Calculated properties

At the optB88-vdW//rev-vdW-DF2 level, Si$_3$H$_8$* dissociation into SiH$_3$SiH$_2$SiH$_2$* and H* on Si-terminated NiSi$_2$(111) with 8.7 preadsorbed Cl atoms per nm² (periodic surface cell of 1.15 square nanometres) (remark: not checked against measurements; the surface itself rearranges; the layer rearranges into a higher form than its reference, and a lower one may exist) shows a reaction energy (each species adsorbed separately) of 0.81 eV.
According to RPBE//rev-vdW-DF2, CH$_3$CH(CH$_3$)O* dissociation to CH$_3$CHCH$_3$* and O* on C54-phase TiSi$_2$(131) with mixed Si/Ti termination (indexed with a < b < c) (remark: not checked against measurements) has a reaction energy (each species adsorbed separately) of -0.53 eV.